PBEsol+SOC predicts that CrMnPd6 (P4/mmm) has a density of states within about 0.2 eV of the Fermi level of 1.290 states/eV per atom, a largest spin moment on one atom of 3.795 μB and a largest orbital moment on one atom, in size of 0.057 μB. r²SCAN gives GeSb (#160) a density of states within about 0.2 eV of the Fermi level of 0.069 states/eV per atom. r²SCAN gives Zr4Pd3Au (#6) a density of states within about 0.2 eV of the Fermi level of 0.924 states/eV per atom. PBEsol+D3(BJ) gives Ca2In (#63) (remark: doubtful: the cell's symmetry or starting geometry may have kept it from a lower structure) a density of states within about 0.2 eV of the Fermi level of 0.763 states/eV per atom. GGA-PBEsol gives Ni5In2Sn (#139) (remark: doubtful) a density of states within about 0.2 eV of the Fermi level of 0.603 states/eV per atom. MS2 predicts that Ba2SbVN4 (P4mm) has a density of states within about 0.2 eV of the Fermi level of 0.254 states/eV per atom. optB86b-vdW gives CuIn2S4 (#82) a density of states within about 0.2 eV of the Fermi level of 0.764 states/eV per atom. r²SCAN+D3(BJ) predicts that Ga (Im-3m) has a density of states within about 0.2 eV of the Fermi level of 0.382 states/eV per atom, a mean Fermi velocity of 17.73 10⁵ m/s and an energy relative to the Pa-3 structure of 5.52 meV/atom. r²SCAN predicts that α-Sr2VO4 (#139) has a density of states within about 0.2 eV of the Fermi level of 0.282 states/eV per atom, a spin polarisation near the Fermi level of 97.24 % and a largest spin moment on one atom of 0.998 μB. GGA-PBEsol gives WMoRuNi (#25) (+1.6% uniaxial strain parallel to [010]) a density of states within about 0.2 eV of the Fermi level of 0.961 states/eV per atom, a mean Fermi velocity of 3.517 10⁵ m/s, an energy relative to the unstrained cell of 4.015 meV/atom and a uniaxial stress, positive in tension of 6.040 GPa. HSE predicts that La2Ga2In2O (I4/mmm) (remark: doubtful: the average over energy may be far from the value at the Fermi level itself, and can even change the other way) has a density of states within about 0.2 eV of the Fermi level of 0.467 states/eV per atom. optPBE-vdW gives BaPdAgGa (R3m) a density of states within about 0.2 eV of the Fermi level of 0.568 states/eV per atom and a mean Fermi velocity of 5.294 10⁵ m/s. r²SCAN predicts that Lu3PBi2 (P-3m1) (-2.25% biaxial strain in the (0001) plane, other dimensions held) has a density of states within about 0.2 eV of the Fermi level of 0.203 states/eV per atom and a mean in-plane stress, positive in tension of -3.819 GPa. HSE predicts that Ag5In2 (#2) has a density of states within about 0.2 eV of the Fermi level of 0.219 states/eV per atom. r²SCAN predicts that MgScPt2Ga2 (#164) has a density of states within about 0.2 eV of the Fermi level of 0.405 states/eV per atom. HISS predicts that NiCo2Ir2ZnGa2 (#99) has a density of states within about 0.2 eV of the Fermi level of 0.178 states/eV per atom, a spin polarisation near the Fermi level of 16.90 % and a largest spin moment on one atom of 1.785 μB. rev-vdW-DF2 gives P2AsSe2 (#12) a density of states within about 0.2 eV of the Fermi level of 0.102 states/eV per atom. GGA-PBEsol predicts that Hf3Zr3PtSb2 (P-62m) (+1% biaxial strain in the (11-20) plane) has a density of states within about 0.2 eV of the Fermi level of 0.633 states/eV per atom, an energy relative to the unstrained cell of 2.944 meV/atom and a mean in-plane stress, positive in tension of 2.179 GPa. r²SCAN gives Co2PtNi (#51) (under an applied pressure of 4 GPa) a density of states within about 0.2 eV of the Fermi level of 0.787 states/eV per atom, a spin polarisation near the Fermi level of -61.80 % and a largest spin moment on one atom of 1.956 μB. HSE12s gives PdAl2 (#225) (-1.5% equibiaxial strain in (110), other strain components zero) a density of states within about 0.2 eV of the Fermi level of 0.323 states/eV per atom, a mean Fermi velocity of 12.48 10⁵ m/s, an energy relative to the unstrained cell of 6.796 meV/atom and a mean in-plane stress, positive in tension of -4.380 GPa. HSE predicts that NiAs-type VS (under an applied pressure of 2.5 GPa) has a density of states within about 0.2 eV of the Fermi level of 0.556 states/eV per atom and a mean Fermi velocity of 5.575 10⁵ m/s. GGA-PBEsol predicts that L12 NbAl3 has a density of states within about 0.2 eV of the Fermi level of 0.548 states/eV per atom, a mean Fermi velocity of 5.318 10⁵ m/s, a shear modulus (Hill average) of 69.22 GPa, a Young's modulus (Hill average) of 176.4 GPa, an elastic constant C11 of 183.8 GPa and an elastic constant C12 of 103.0 GPa. vdW-DF3-opt1 gives PtCu6Ge (#187) a density of states within about 0.2 eV of the Fermi level of 0.292 states/eV per atom. GGA-PBEsol gives CeY2In3 (#123) a density of states within about 0.2 eV of the Fermi level of 1.636 states/eV per atom, a spin polarisation near the Fermi level of 47.70 %, a largest spin moment on one atom of 0.657 μB, a shear modulus (Hill average) of 29.77 GPa, a Young's modulus (Hill average) of 76.52 GPa and an elastic constant C11 of 71.63 GPa.